formula; space group; case; method; remark; E_f [eV per atom]
4Hc-TaSe2; P63mc, No. 186; -; r2SCAN+D3(BJ); -; -0.92
CaGa2C2; P2/m, No. 10; -; DFT-PBE; -; 0.49
BaBi2HfO6; R32, No. 155; -; r2SCAN+rVV10; doubtful: it includes the strain energy of another functional's geometry; -2.19
RuNbO4; I-4m2, No. 119; -; DFT-r2SCAN; doubtful: it includes the strain energy of another functional's geometry; -1.87
HfNbAlC; P-6m2; P-6m2 order with 33% unlike pairs; DFT-PBE; -; -0.66
TaHfS2Se2; P3m1; -; PET-OMat-S (machine-learned potential); doubtful: it includes the strain energy of another functional's geometry; -1.06
Ca2TiTaO6; P4/mmm, No. 123; -; SevenNet-0 (machine-learned potential); -; -3.00
LaBiAl2O6; P4/nbm, No. 125; -; DFT-PBE; doubtful: it includes the strain energy of another functional's geometry; -2.56